Crystal	Case	Theory	Remark	Result
low-density amorphous structure of InGaZnO4 at 4.75 grams per cubic centimetre	Ga atom (bonded to 4 O; 3.72 Å from the defect) at interstitial H (charge +1; as a hydroxyl; nearest metals In at 2.5 Å, In at 2.5 Å, Zn at 2.6 Å, In at 2.7 Å and In at 2.7 Å)	r²SCAN	such values missed their lab check; a learned potential made the glass; the sign means little, as η is near 1	gallium-71 quadrupolar coupling C_Q 7.9 MHz; quadrupole asymmetry parameter η 0.95
amorphous Ga2O3	Ga atom (bonded to 4 O; to 5 O without the defect; 2.26 Å from the defect) at an O vacancy (charge 0; the missing O was bonded to 4 Ga; nearest metals Ga at 1.5 Å, Ga at 1.8 Å, Ga at 2.3 Å, Ga at 2.3 Å and Ga at 3.4 Å)	r²SCAN	such values missed their lab check; a learned potential made the glass	gallium-71 quadrupolar coupling C_Q 19.2 MHz; quadrupole asymmetry parameter η 0.57
non-crystalline In–Ga–Zn oxide with [In]:[Ga]:[Zn] = 2:1:2	Ga atom (bonded to 4 O; 2.65 Å from the defect) at interstitial H (charge +1; as a hydroxyl; nearest metals Ga at 2.3 Å, Zn at 2.5 Å, In at 2.5 Å, Ga at 2.6 Å and Zn at 2.9 Å)	LAK on r²SCAN geometries	such values missed their lab check; a learned potential made the glass	gallium-71 quadrupolar coupling C_Q 17.8 MHz
non-crystalline In–Ga–Zn oxide with [In]:[Ga]:[Zn] = 2:1:1	Ga atom (bonded to 4 O; 2.81 Å from the defect) at an O vacancy (charge 0; the missing O was bonded to 1 In and 2 Ga; nearest metals In at 1.5 Å, Ga at 1.7 Å, Ga at 2.8 Å, Zn at 3.2 Å and Zn at 3.3 Å)	r²SCAN	such values missed their lab check; a learned potential made the glass; the sign means little, as η is near 1	gallium-71 quadrupolar coupling C_Q -13.8 MHz; quadrupole asymmetry parameter η 0.97